First-principles data

monoclinic B2Be2H4O10Y2 in P21, monoclinic
functional: the RPA on the volume (on r2SCAN's orbitals)
volume by the RPA: 8.07 Å³ per atom

FeCo4Ga in C2/m
functional: the RPA on the volume (on r2SCAN's orbitals)
volume by the RPA: 11.61 Å³ per atom

orthorhombic BeO5Si2 in Aem2, orthorhombic
functional: the RPA on the volume (on r2SCAN's orbitals)
volume by the RPA: 11.58 Å³ per atom

trigonal AlO2Pt3 in P-3m1, trigonal
functional: the RPA on the volume (on r2SCAN's orbitals)
volume by the RPA: 12.14 Å³ per atom